Within HSE06+D3(BJ), La incorporated on the Hf sublattice (site 4 of 4) in trigonal Hf$_4$TaSe$_5$Te$_5$ [P3m1, No. 156] (substitution level 1/12) is found to have a mean density of states in a window of roughly ±0.4 eV centred on E$_F$ of 0.227 states/eV per atom.
orthorhombic Nb$_5$Al(010) surface [Cmmm, No. 65] (film thickness 6.8 Å) was studied in DFT-LDA, where its vacuum work function equals 4.5 eV.
Te incorporated on the As sublattice (site 3 of 3) in trigonal Al$_6$P$_2$As$_3$Sb [P3m1, No. 156] (substitution level 1/12) was studied in HSE06 hybrid DFT (remark: doubtful), where its theoretical largest spacing between adjacent energy levels near the Fermi level equals 0.829 eV.
Within SCAN, a sheet of PtS2 [R-3m] (3 layers) is found to have an ionisation energy of 6.0 eV.
A neutral vacancy on the F sublattice (next to 1 Ni) in a sheet of NiBi$_2$F$_8$ (33-atom supercell) was studied in LDA+U (remark: doubtful), where its CBM depth below vacuum equals 5.0 eV.
Within rev-vdW-DF2, tetragonal Cs$_2$TcBr$_4$I$_2$(100) surface [I4/mmm, No. 139] (film thickness 3.9 Å) (remark: doubtful: the average over energy may be far from the value at the Fermi level itself, and can even change the other way) is found to have a mean density of states in a window of roughly ±0.2 eV centred on E$_F$ of 1.819 states/eV per atom.
tetragonal Zr$_4$NiGa [I422, No. 97] was studied in DFT (PBEsol), where its enthalpy of formation equals -0.4 eV per atom.
Within r2SCAN+D3(BJ)-ATM, In incorporated on the Zn sublattice (site 2 of 8) in trigonal Zn$_8$S$_3$Se$_4$Te [P3m1, No. 156] (substitution level 1/24) is found to have a ΔE$_{sub}$ of 1.8 eV.